Calculated properties

When gaseous RuCl2Br2 (name: dibromodichlororuthenium) is calculated with PBE0-D3(BJ)//ωB97X-D3(BJ), the ΔE_elec(triplet − singlet) is 0.16 eV and the singlet–quintet electronic energy gap (E_quintet − E_singlet) is 0.09 eV.
We ran rev-vdW-DF2 on the reaction SiH3OC(CH3)(CHC(CH3)(O))* → SiH2OC(CH3)(CHC(CH3)(O))* + H* on Rh(211) (remark: this method missed its lab check; a lower, chelated state may have been missed; it probably has a faster way to split; the saddle is mainly another motion than the bond's breaking) and found that its activation energy from the adsorbed reactant is 0.12 eV.